- Ca2Pb7F18 (space group P4_2/mnm): DFT-PBEsol theoretical least direct gap 4.53 eV, theoretical band gap with spin-orbit coupling 4.07 eV